First-principles data

Compound  Space group  Theory  Volume [Å³ per atom]
tetragonal Ti$_{4}$Se$_{5}$  I4/m  DFT-HSE06  18.4